DFT (r2SCAN) gives hafnium on the titanium site in Ti2NbSn (P4/mmm, No. 123) (1 in 16) a substitution energy of 0.26 eV.
MACE-MPA-0 (machine-learned potential) predicts that hafnium on the titanium site (site 1 of 3) in Ti5Rh3 (P4/mmm, No. 123) (1 in 20) has a substitution energy of -0.05 eV.
r²SCAN+rVV10 predicts that cobalt on the lithium site in lithium niobite (LiNbO2) (1 in 8) has a substitution energy of 4.18 eV.
DFT (PBEsol) predicts that titanium on the germanium site in thortveitite-type scandium digermanate (C2/m, No. 12) (1 in 6) has a substitution energy of -4.19 eV.